Calculations on monoclinic Ta₂AsP [Pc] with HSE06+D3(BJ)-ATM (remark: doubtful: it includes the strain energy of another functional's geometry) yield a mixing enthalpy with respect to I41md TaAs and I41md TaP of 19.43 meV per atom.